Calculated properties

| Formula | Symmetry | Case | Theory | Strain-induced change in total energy [meV per atom] | Mean in-plane stress (negative in compression) [GPa] |
|---|---|---|---|---|---|
| ordered Hf0.25Ti0.75Si | Pm | +3% (001) biaxial strain, out-of-plane dimension fixed | PET-MAD-S 1.6 (machine-learned potential) | 28.17 | 9.226 |